DFT results

Sr2SnSe4 [Ama2] was studied in r²SCAN, where its formation energy equals -1.54 eV per atom.

Ti3Se4 [P63/m] was studied in GGA-PBEsol, where its shear modulus equals 48 GPa and its Young's modulus equals 116 GPa.

Rb2Zn5Sb4 [Cmcm] was studied in r²SCAN, where its density equals 5.56 g/cm³, its energy above competing phases equals -1 meV/atom and its cohesive energy equals 2.04 eV/atom.

BaY2NiO5(110) surface [Immm] was studied in r²SCAN, where its ionization energy equals 3.55 eV.

Within r²SCAN, a neutral Se vacancy in TlDySe2 [R-3m] (Se-rich) is found to have a formation energy of 4.23 eV.

Within r²SCAN, MgZrIn [Amm2] is found to have a density of 5.86 g/cm³, an energy above competing phases of 21 meV/atom, a cohesive energy of 3.57 eV/atom and a states at Fermi level of 0.38 per eV per atom.

Fe2Ir(131) surface [Cmcm] was studied in r²SCAN, where its surface energy equals 2.48 J/m².

Within r²SCAN, TiVIr2(111) surface [Cmcm] is found to have a work function of 4.29 eV.

YHfF7 [P21] was studied in a fit to the RPA's screening (on r2SCAN's bands), where its inverse range of the screening equals 1.39 Å⁻¹.

The (110) surface of PdZn3 [I4/mmm] was studied in r²SCAN, where its surface energy equals 1.33 J/m².

Within r²SCAN, Be15TlGe16P32 [P-4] is found to have a formation energy of -0.29 eV per atom.

LiTlTe [P4/nmm] was studied in r2SCAN+rVV10, where its formation energy equals -0.74 eV per atom.